DFT results

At the GW (G₀W₀@r²SCAN) level, Mg1 S1 Se1 Zn1 (Pm) shows a theoretical smallest direct gap of 3.649 eV.
According to PET-OMat-S (machine-learned potential), Cd2 Mo1 N4 W1 (P6̄m2) has a formation energy of -0.07 eV/atom.